[r2SCAN+rVV10//rev-vdW-DF2] CH₃CH₂C(C)(O)CHCC adsorbed on the Ru (101̄5) facet (remark: the same calculation in rev-vdW-DF2 missed its lab check): E_form (ref. CH₄(g), H₂O(g), H₂(g)) = 6.24 eV